Calculated properties

crystal	space group	case	method	remark	normalized kinetic energy distribution (KED) weight in the mode for a neighboring N atom 1.59 Å away from the defect's B	fractional contribution of the defect's boron atom to the kinetic energy of the mode	fractional contribution to the mode kinetic energy from a Ga atom in the neighbourhood of the defect	normalized kinetic energy distribution (KED) weight in the mode for a neighboring N atom 1.66 Å away from the defect's B
wurtzite gallium mononitride	No. 186	boron-vacancy pair (B_{Ga}–V_{Ga}), charge -2, C1 symmetry, local vibrational mode: the 5th highest of 5 found about its light atoms, mostly of atoms other than the defect's B, in a phonon gap	r²SCAN	the defect has a further local mode, which wasn't calculated	0.53	0.10	0.07	0.07